Calculations on tetragonal (P42/nmc) Hf0.5Zr0.5O2 with Al on 6.25% of the cation sites and Ta on 6.25% of the cation sites (clamped to the polar phase's (001) plane at -2% biaxial strain, in its own lowest orientation, one quasi-random Hf14Zr14Al2Ta2O64 cell) with DFT (r2SCAN) (remark: the same calculation in r2SCAN+rVV10 missed its lab check; the tetragonal cell is distorted, and is tetragonal only on average) yield an ε<sub>r</sub>^S (static, mean) of 26.2, an out-of-plane static permittivity at constant strain, with the four-fold axis perpendicular to the film of 17.2, a minimum principal value of the static relative permittivity tensor at fixed strain of 17.2, a middle eigenvalue of the static dielectric tensor at fixed strain of 26.3 and a largest principal static dielectric constant at fixed strain of 35.1. With hybrid DFT (HSE06), we obtain for monoclinic (P21/c) ZrO2 with Al on 6.25% of the cation sites, Ge on 3.12% of the cation sites and compensating vacancies on 1.56% of the O sites (stress-free, one quasi-random Zr29Al2GeO63 cell) an ε<sub>r</sub>^S (static, mean) of 19.2, a minimum principal value of the static relative permittivity tensor at fixed strain of 16.9, a middle eigenvalue of the static dielectric tensor at fixed strain of 19.6 and a largest principal static dielectric constant at fixed strain of 21.2. Calculations on Pca2₁ HfO<sub>2</sub> with 6.25% Ba on cation sites, compensated by vacancies on 3.12% of O sites ((001) film at 0% biaxial strain, one quasi-random Hf30Ba2O62 cell) with DFT (PBEsol) (remark: not checked against measurements) yield an ε<sub>r</sub>^S (static, mean) of 23.0, an out-of-plane static dielectric constant at fixed strain of 24.3, a direction-averaged optical permittivity of 5.08, a static dielectric constant along the long a axis at fixed strain of 21.3, a static dielectric tensor component ε<sub>22</sub> at constant strain of 23.5 and a static dielectric tensor component ε<sub>33</sub> at fixed strain, with 3 along the polar axis c of 24.3. Calculations on monoclinic Hf<sub>0.5</sub>Zr<sub>0.5</sub>O<sub>2</sub> (P21/c) alloyed with Ce at 9.38% of the metal sites (stress-free, one quasi-random Zr15Hf14Ce3O64 cell) with DFT (PBEsol) yield an ε<sub>r</sub>^S (static, mean) of 20.8, a minimum principal value of the static relative permittivity tensor at fixed strain of 17.5, a middle eigenvalue of the static dielectric tensor at fixed strain of 21.3 and a largest principal static dielectric constant at fixed strain of 23.5. Calculations on tetragonal (P42/nmc) Hf0.5Zr0.5O2 with Lu on 3.12% of the cation sites and Ta on 3.12% of the cation sites (stress-free, one quasi-random Hf15Zr15LuTaO64 cell) with DFT (LDA) (remark: the same calculation in r2SCAN+rVV10 missed its lab check; functionals disagree widely) yield an ε<sub>r</sub>^S (static, mean) of 51.5, a minimum principal value of the static relative permittivity tensor at fixed strain of 19.6, a middle eigenvalue of the static dielectric tensor at fixed strain of 65.4 and a largest principal static dielectric constant at fixed strain of 69.5. With DFT (LDA), we obtain for tetragonal (P42/nmc) HfO2 with La on 6.25% of the cation sites and compensating vacancies on 1.56% of the O sites (clamped to the polar phase's (001) plane at -1% biaxial strain, in its own lowest orientation, one quasi-random Hf30La2O63 cell) (remark: the same calculation in r2SCAN+rVV10 missed its lab check; the tetragonal cell is distorted, and is tetragonal only on average) an ε<sub>r</sub>^S (static, mean) of 30.3, a clamped out-of-plane static dielectric constant with the c axis lying in the film plane of 36.8, a minimum principal value of the static relative permittivity tensor at fixed strain of 23.4, a middle eigenvalue of the static dielectric tensor at fixed strain of 28.0 and a largest principal static dielectric constant at fixed strain of 39.6. With DFT (LDA), we obtain for monoclinic P21/c HfO<sub>2</sub> with 3.12% cation-site Be doping and 1.56% of O sites vacant for charge compensation (clamped to the polar phase's (001) plane at -2% biaxial strain, in its own lowest orientation, one quasi-random Hf31BeO63 cell) (remark: not checked against measurements) an ε<sub>r</sub>^S (static, mean) of 16.5, a static ε<sub>zz</sub> at fixed strain, z along the film normal, the long axis along z and the twofold axis normal to z of 14.2, a direction-averaged optical permittivity of 4.94, a minimum principal value of the static relative permittivity tensor at fixed strain of 14.0, a middle eigenvalue of the static dielectric tensor at fixed strain of 17.6 and a largest principal static dielectric constant at fixed strain of 18.1. Calculations on monoclinic (P21/c) HfO<sub>2</sub> with Al on 12.5% and Si on 6.25% of cation sites and compensating vacancies on 3.12% of O sites (stress-free, one quasi-random Hf26Al4Si2O62 cell) with DFT (LDA) yield an ε<sub>r</sub>^S (static, mean) of 17.7, a minimum principal value of the static relative permittivity tensor at fixed strain of 15.5, a middle eigenvalue of the static dielectric tensor at fixed strain of 18.3 and a largest principal static dielectric constant at fixed strain of 19.2. With DFT (PBEsol), we obtain for o-ZrO<sub>2</sub> (Pca2₁, polar) with 3.12% of O sites vacant and uncompensated ((001) film at +2% biaxial strain, Zr32O62 cell) (remark: not checked against measurements) an ε<sub>r</sub>^S (static, mean) of 28.7, an out-of-plane static dielectric constant at fixed strain of 28.9, a direction-averaged optical permittivity of 6.11, a static dielectric constant along the long a axis at fixed strain of 24.8, a static dielectric tensor component ε<sub>22</sub> at constant strain of 32.3 and a static dielectric tensor component ε<sub>33</sub> at fixed strain, with 3 along the polar axis c of 28.9. Calculations on monoclinic (P21/c) ZrO2 with Si on 6.25% of the cation sites (clamped to the polar phase's (001) plane at +3% biaxial strain, in its own lowest orientation, one quasi-random Zr30Si2O64 cell) with DFT (PBEsol) (remark: not checked against measurements) yield an ε<sub>r</sub>^S (static, mean) of 20.0, an out-of-plane static dielectric constant at constant strain, long and twofold axes lying in the film plane of 21.7, a direction-averaged optical permittivity of 5.16, a minimum principal value of the static relative permittivity tensor at fixed strain of 17.6, a middle eigenvalue of the static dielectric tensor at fixed strain of 20.8 and a largest principal static dielectric constant at fixed strain of 21.8. With DFT (LDA), we obtain for polar orthorhombic Hf<sub>0.5</sub>Zr<sub>0.5</sub>O<sub>2</sub> with Ti substituting for 6.25% of the cations ((001) film at -3% biaxial strain, one quasi-random Hf15Zr15Ti2O64 cell) (remark: not checked against measurements) an ε<sub>r</sub>^S (static, mean) of 22.2, an out-of-plane static dielectric constant at fixed strain of 23.4, a direction-averaged optical permittivity of 5.51, a static dielectric constant along the long a axis at fixed strain of 19.6, a static dielectric tensor component ε<sub>22</sub> at constant strain of 23.6 and a static dielectric tensor component ε<sub>33</sub> at fixed strain, with 3 along the polar axis c of 23.4. With DFT (PBEsol), we obtain for monoclinic (P21/c) HfO2 with Ba on 3.12% of the cation sites and compensating vacancies on 1.56% of the O sites (clamped to the polar phase's (111) plane at +3% biaxial strain, in its own lowest orientation, one quasi-random Hf31BaO63 cell) (remark: not checked against measurements) an ε<sub>r</sub>^S (static, mean) of 19.7, a static ε<sub>zz</sub> at fixed strain, z along the film normal, the long axis at about 55° and the twofold axis at about 55° to z, and z within the obtuse angle of 20.3, a direction-averaged optical permittivity of 5.06, a minimum principal value of the static relative permittivity tensor at fixed strain of 16.0, a middle eigenvalue of the static dielectric tensor at fixed strain of 20.7 and a largest principal static dielectric constant at fixed strain of 22.3. With hybrid DFT (HSE06), we obtain for monoclinic (P21/c) ZrO2 with Ti on 6.25% of the cation sites (stress-free, one quasi-random Zr30Ti2O64 cell) an ε<sub>r</sub>^S (static, mean) of 20.8, a minimum principal value of the static relative permittivity tensor at fixed strain of 16.9, a middle eigenvalue of the static dielectric tensor at fixed strain of 21.4 and a largest principal static dielectric constant at fixed strain of 24.2. Calculations on Mo-doped m-HfO<sub>2</sub> (space group P21/c), 6.25% Mo and 3.12% charge-compensating vacancies on the cation sites (stress-free, one quasi-random Hf29Mo2O64 cell) with r2SCAN+rVV10 yield an ε<sub>r</sub>^S (static, mean) of 18.4, a minimum principal value of the static relative permittivity tensor at fixed strain of 15.8, a middle eigenvalue of the static dielectric tensor at fixed strain of 19.3 and a largest principal static dielectric constant at fixed strain of 20.0. With DFT (PBEsol), we obtain for rocksalt MgO with 4 Mg replaced by Be in a supercell of 16 formula units (one quasi-random cell, (111) film clamped to the lattice of TiN, space group P1, pseudocubic axes a ≤ b ≤ c, single domain at 0 K and fixed strain) (remark: the same calculation in r2SCAN+rVV10 missed its lab check; for one orientation of the dopants; r2SCAN+rVV10 misses the rise in permittivity seen in real (Be,Mg)O films) a Tr(ε<sub>static</sub>)/3 of 10.4, an out-of-plane ε(0) of 9.75, a static dielectric constant along a of 9.97, a static κ along the b axis of 10.4 and a static permittivity ε<sub>c</sub> of 10.7. With DFT (LDA), we obtain for Pca2₁ Hf<sub>0.5</sub>Zr<sub>0.5</sub>O<sub>2</sub> with 6.25% Er on cation sites, compensated by vacancies on 1.56% of O sites ((111) film at -2% biaxial strain, one quasi-random Hf15Zr15Er2O63 cell) (remark: not checked against measurements) an ε<sub>r</sub>^S (static, mean) of 22.2, an out-of-plane static dielectric constant at fixed strain of 22.6, a direction-averaged optical permittivity of 5.26, a static dielectric constant along the long a axis at fixed strain of 19.1, a static dielectric tensor component ε<sub>22</sub> at constant strain of 23.2 and a static dielectric tensor component ε<sub>33</sub> at fixed strain, with 3 along the polar axis c of 24.2.